First-principles data

orthorhombic PdTi martensite
functional: DFT-r2SCAN
remark: the magnetic order is undecided
total magnetic moment per atom: 0.00 μ_B/atom